DFT results

[DFT (r2SCAN)] LaNbSi3 (P63/mmc, No. 194), neutral niobium monovacancy, 30-atom simulation cell: average outward displacement of the defect's nearest neighbors = -0.029 Å, maximum host-atom displacement = 0.036 Å
[PET-OMat-S (machine-learned potential)] Ca6Mg2N (Fm-3m): atomic volume = 30.6 Å3/atom
[DFT (r2SCAN)] NbNi2Al (P63/mmc, No. 194): cell parameter a = 4.018 Å, length of lattice vector c = 7.669 Å, ρ_calc = 7.348 g/cm3, nearest-neighbor distance averaged over all atoms = 2.451 Å, shortest interatomic contact = 2.411 Å
[EAM (force field)] Pt3Cu2Al2 (R3m, No. 160) (remark: doubtful: it relaxed to a cell whose proportions differ from the given one's by over 8%): C44 = 38.40 GPa, Poisson's ratio (Hill) = 0.363
[DFT (LDA)] Rh8Sn(100) (I4/mmm, No. 139), film thickness 8.1 Å: DOS within ~0.2 eV of EF = 1.793 states/eV per atom
[hybrid DFT (HSE06)] In2GaTe2Se (I4mm, No. 107), neutral gallium monovacancy, 30-atom simulation cell: DOS within ~0.4 eV of EF = 0.345 states/eV per atom
[DFT (LDA)] Pt2NiIn4(10-11) (R-3m, No. 166), film thickness 3.6 Å: work function φ = 4.25 eV
[v2-sregTM] Pt4NiGa (Cmmm, No. 65): magnetic moment = 0.21 μB per atom
[DFT (PBEsol)] ZrSi2 (P21/m, No. 11): Debye temperature (elastic) = 587.0 K; vs measured: ZrSi2 (Cmcm): Debye temperature = 678 K
[r2SCAN+SOC] IrAl3 (P63/mmc, No. 194), arsenic-for-iridium substitution, x_As = 25%: DOS within ~0.4 eV of EF = 0.229 states/eV per atom
[PET-OMAD-S (machine-learned potential)] ordered InP0.25Sb0.75 (R3m, No. 160) (remark: without LO-TO splitting): maximum zone-center phonon frequency (no LO-TO splitting) = 294 1/cm
[SOGGA] Nb5Ir4Pd (P4/mmm): DOS within ~0.2 eV of EF = 0.830 states/eV per atom
[DFT (PBEsol)] NiAs-type SnCu (P63/mmc, No. 194), gold-for-copper substitution, substituted fraction x = 1/16: DOS within ~0.4 eV of EF = 0.301 states/eV per atom
[PET-OMat-S (machine-learned potential)] stannite-type Cu2ZnGeS4, indium-for-zinc substitution, substituted fraction x = 1/5: substitutional energy = 1.00 eV
[DFT (r2SCAN)] ordered NbGa1.5Al1.5 (P-4m2, No. 115): cell parameter a = 3.805 Å, length of lattice vector c = 8.579 Å
[PBEsol+DMFT] NiBi (Cmcm), (100) surface, 3.7 Å film: maximum long-time d-shell magnetic moment in the paramagnetic phase = 0.209 μ_B, largest unscreened (instantaneous) d-shell local moment = 0.985 μ_B, effective mass enhancement = 1.606
[DFT (r2SCAN)] FrAgS (Cmcm): electron band mass = 0.39 m0
[LDA (VWN)] ZrGe3S2Se6 (P1, No. 1) (remark: doubtful: it includes the strain energy of another functional's geometry): alloy formation enthalpy from the P-1 parent compounds Zr2SSe3 and Ge2SSe3 = 57.10 meV atom⁻¹
[hybrid DFT (HSE06)] Y6Pt13Ga4 (Im-3m, No. 229), iridium-for-platinum substitution (6-fold site), substituted fraction x = 1/26: DOS within ~0.4 eV of EF = 0.252 states/eV per atom
[PET-OMAD-S (machine-learned potential)] WS2O (Cmme, No. 67) (remark: doubtful: it relaxed to a cell whose proportions differ from the given one's by over 8%): Γ-point frequency of the computational cell's topmost phonon branch = 840.2 1/cm, alloy formation enthalpy from the P4/nmm parent compounds WO3 and WS3 = -5.248 meV atom⁻¹
[SevenNet-l3i5 (machine-learned potential)] Ca2CdAs2(010) (Cmc21, No. 36), film thickness 16.2 Å: specific surface energy = 0.69 J/m^2
[r2SCAN-L] Mg2Rh3Ge2 (R-3m, No. 166), neutral antisite magnesium on the germanium sublattice, 28-atom simulation cell: DOS within ~0.4 eV of EF = 0.427 states/eV per atom
[HSEsol] Cs2N3Br (P4/mbm), (100) surface, 6.3 Å film: calculated minimum direct band gap = 4.848 eV
[r2SCANh] KAgCO3 (Pcca, No. 54): calculated largest energy gap near the Fermi level = 3.538 eV, calculated occupied-unoccupied gap = 3.538 eV
[HSEsol] CaVAs2O8(100) (C2/m, No. 12), film thickness 12.0 Å: calculated Eg = 0.00 eV
[TASK] Ba2P7I (P21/m), S substituting for P (site 5 of 5), 1 in 28: net spin magnetisation per cell = 1 μ_B, maximum atom-resolved spin moment = 0.186 μ_B
[r2SCAN+SOC] CaYIr4 (F-43m, No. 216), neutral hydrogen interstitial, 24-atom supercell, referenced to the pure elements (remark: doubtful: it includes the strain energy of another functional's geometry): ΔEf = 0.26 eV
[MACE-MPA-0+D3(BJ) (machine-learned potential)] Sr3Sn2O7 (Cmcm, No. 63), silver-for-strontium substitution (8-fold site), substituted fraction x = 1/6: substitutional energy = 6.77 eV
[DFT (PBEsol)] YIrGe (Pnma, No. 62), neutral germanium monovacancy, 24-atom simulation cell: DOS within ~0.4 eV of EF = 0.515 states/eV per atom
[DFT (PBEsol)] CuNi2AlTe4 (I-4, No. 82): atomic volume = 24.5 Å3/atom
[DFT (PBEsol)] D019 MoCo3, zirconium-for-cobalt substitution, substituted fraction x = 1/18: DOS within ~0.4 eV of EF = 1.075 states/eV per atom, spin polarization near EF = -0.03 %, maximum atom-resolved spin moment = 0.121 μ_B
[DFT (r2SCAN)] Y2MnSi2 (C2/m, No. 12), neutral silicon monovacancy (next to 3 Mn, 1 Si and 5 Y), 30-atom simulation cell: DOS within ~0.4 eV of EF = 0.483 states/eV per atom, spin polarization near EF = 5.50 %, net spin magnetisation per cell = 0.126 μ_B, maximum atom-resolved spin moment = 3.873 μ_B